formula	space group	functional	longest Te–X distance (X = first-shell neighbor) [Å]
In2Te	Cmcm	DFT (r2SCAN)	3.190